DFT results

crystal & space group & case & method & remark & result \\
\hline
Co$_2$In$_3$ & P$\bar{3}$m1 & neutral indium self-interstitial, 30-atom cell & PBEsol & - & average DOS within approximately ±0.4 eV of the Fermi level 0.938 states/eV per atom; maximum spin magnetic moment on a single atom 0.000 μB \\
Au$_4$CuGa & Cmmm & (010) surface, 21.7 Å film & r2SCAN+D3(BJ)-ATM & - & E$_{vac}$ − E$_F$ 4.9 eV \\
PuOsB4 & Cmmm & Ru substituting for Os, 1 in 4 & LDA & not the ground state & average DOS within approximately ±0.4 eV of the Fermi level 0.899 states/eV per atom; spin polarisation near the Fermi level 70.76 %; total magnetization of the cell 17.9 μB; maximum spin magnetic moment on a single atom 4.086 μB \\
Al$_6$SbPAs$_4$ & Cm & - & r2SCAN & - & directionally averaged hole effective mass (harmonic mean) 0.282 mₑ \\